First-principles data

CsRbCl2 (space group P4/mmm); the Bethe-Salpeter equation (on r2SCAN's bands); total oscillator strength of the lowest bright exciton 1.08 per nm³; exciton singlet–triplet splitting 115.0 meV; f_osc (first bright exciton, optimal polarization) 1.6 per nm³; lowest singlet exciton binding energy from the Bethe–Salpeter equation 0.902 eV; splitting between the lowest singlet and the lowest bright exciton 0.000 meV; splitting between the lowest singlet and the first non-dark singlet 0.000 meV
TlBa₂BiS₄ (space group Cm); r2SCAN+rVV10; energy above the lowest-energy combination of other phases 0 meV atom⁻¹
GeCl₂ (space group Pnma); hybrid DFT (HSE06); calculated band gap 3.85 eV
NaPd2 (space group Fd-3m); DFT (r2SCAN); D_calc 7.37 g/cm³; cohesive energy 3.27 eV atom⁻¹; DOS at the Fermi level 0.50 per eV per atom